First-principles data

fragmentation of a free C(OH) molecule into C⁺ + OH⁻ by inelastic electron scattering / ωB97M-V//ωB97X-D3(BJ) (remark: not checked against measurements) / thermodynamic threshold (T = 0 K): 15.18 eV
the gas-phase ion-pair formation e⁻ + GeHEt3 → GeHEt2⁻ + C2H5⁺ + e⁻ / PBE0-D3(BJ)//ωB97X-D3(BJ) (remark: not checked against measurements) / thermodynamic threshold (T = 0 K): 10.04 eV